First-principles data

[PBEsol] orthorhombic BaScAgS2Se (Cmcm), Co on the Ag site (Co_{Ag}), site fraction 1/6: substitution energy E_sub = 0.19 eV
[r²SCAN] Y2IrRh3Ge4 (P-4m2), neutral Ir interstitial, 30-atom cell, from the pure elements: formation enthalpy = 2.17 eV